Simulation summary

Formula, Space group, System, experimental value, Method, Remark, Result
Co2Ga4IrNi, "R-3m, no. 166", "(11-20) surface, 8.2 Å film", -, HISS, doubtful: it includes the strain energy of another functional's geometry, surface formation energy 1.30 J/m2
alpha-V2O5, Pmmn, "Mn substituting for V, 6.25% Mn", undoped V2O5 (Pmmn): band gap = 2.2 eV (indirect), r²SCAN0, doubtful: the cell isn't fully relaxed, calculated largest energy gap near the Fermi level 4.481 eV; calculated HOMO-LUMO gap 4.481 eV; cell spin magnetic moment 2 μB; largest local magnetic moment (spin contribution) 2.639 μB
Mg3Pd, "P6_3/mmc, no. 194", "(11-20) surface, 4.6 Å film", -, r2SCAN meta-GGA, doubtful, electron work function 3.41 eV
CIrPdY2, "P4/mmm, no. 123", -, -, mBEEF, -, electronic DOS in a window of about ±0.4 eV centered on the Fermi energy 0.392 states/eV per atom
Cd4HgSSe4, "Imm2, no. 44", "(100) surface, 4.3 Å film", -, GGA-PBEsol, -, EA 4.08 eV
CSi11, "Pmm2, no. 25", -, -, GGA-PBEsol, -, calculated HOMO-LUMO gap 0.000 eV
As4BCs6Ga, "C2, no. 5", -, -, GGA-PBEsol, -, compression modulus 13 GPa
Ag2AsS4Zn, "I-4, no. 82", "neutral vacant Ag site (Va_{Ag}) (site 1 of 2), 32-atom cell, from the pure elements", -, HSE06 hybrid DFT, doubtful: it includes the strain energy of another functional's geometry, energy of formation 0.10 eV